{"compound": "Zr4NiGa", "space_group": "P4/mcc", "method": "r2SCAN", "lattice constant a [Å]": 6.622, "lattice constant c [Å]": 5.312, "density [g/cm³]": 7.032, "mean distance to the nearest neighbour [Å]": 2.728, "shortest distance from Ni to its first shell of neighbours [Å]": 2.656, "longest distance from Ni to its first shell of neighbours [Å]": 2.764}
{"compound": "Mn2Fe3Co2Ni3", "space_group": "P4/mmm", "method": "HISS", "density of states within about 0.2 eV of the Fermi level [states/eV per atom]": 0.349, "spin polarisation near the Fermi level [%]": -44.23, "largest spin moment on one atom [μB]": 3.681}
{"compound": "Sr3ZnO4", "space_group": "Amm2, no. 38", "system": "with the lattice vectors of Ba3ZnO4", "method": "DD-r2SCANH", "calculated smallest direct gap [eV]": 4.091, "median energy of the optical transitions [eV]": 9.868}
{"compound": "Bi2GaS4Cl", "space_group": "C2/m", "system": "at 1.5 GPa", "method": "PET-MAD-S 1.6 (machine-learned potential)", "volume [Å³ per atom]": 22.3}
{"compound": "potassium tantalum oxide", "space_group": "Pm-3m, no. 221", "measured": "band gap 3.5 eV (perovskite)", "method": "r2SCAN0", "calculated band gap [eV]": 4.57}
{"compound": "FeCoNi4", "space_group": "Pmmm, no. 47", "method": "MACE-MPA-0 (machine-learned potential)", "lowest optical phonon at the zone centre (negative if imaginary) [cm⁻¹]": 102.9}
{"compound": "Fe2Co2Si", "space_group": "R-3m, no. 166", "system": "with the lattice vectors of Fe2Co2Al", "method": "PBEsol", "density of states within about 0.2 eV of the Fermi level [states/eV per atom]": 0.692, "spin polarisation near the Fermi level [%]": -32.64, "largest spin moment on one atom [μB]": 2.387, "magnetocrystalline anisotropy (positive for an easy axis) [meV/atom]": 0.046, "magnetocrystalline anisotropy per volume (positive for an easy axis) [MJ/m³]": 0.664, "orbital moment of the most magnetic element [μB]": 0.051}
{"compound": "C10H14O4Pt", "space_group": "P-1", "system": "-1% biaxial strain in the (001) plane", "method": "rVV10", "remark": "doubtful", "hole mass (harmonic mean over directions) [m_e]": 2.141}
{"compound": "C2F6Br5SeTa", "space_group": "Cmc2_1, no. 36", "method": "DSH", "calculated band gap [eV]": 4.78}
{"compound": "C5N4", "space_group": "R3c", "system": "at 3 GPa", "method": "PBEsol+D3", "calculated smallest direct gap [eV]": 5.497}
{"compound": "Na5InF8", "space_group": "I-4", "method": "r2SCAN", "remark": "doubtful: differences from other cells or methods may come from unequal k-meshes, smearings or other settings", "median energy of the optical transitions [eV]": 15.13}
{"compound": "CsCrSO6", "space_group": "P312, no. 149", "system": "parallel magnetic moments", "method": "PBEsol", "volume [Å³ per atom]": 14.3}
{"compound": "Hf3CdHg2Ga6", "space_group": "C2/m, no. 12", "system": "P = 9 GPa", "method": "PET-MAD-S 1.6 (machine-learned potential)", "volume [Å³ per atom]": 16.6}
{"compound": "Ca2MnCl6", "space_group": "R-3", "method": "HSE06", "largest spin moment on one atom [μB]": 4.507}
{"compound": "Co2Ru4Ni6Cu3", "space_group": "C2/m, no. 12", "system": "uniaxial [010] strain of -1.5%", "method": "PBEsol", "longest distance from Co to its first shell of neighbours [Å]": 2.566, "mean transverse strain [%]": 0.463}
{"compound": "Ni4SnSb", "space_group": "P4mm, no. 99", "system": "strained +3% in shear between [001] and [110]", "method": "MS-PBEl", "density of states within about 0.2 eV of the Fermi level [states/eV per atom]": 0.679}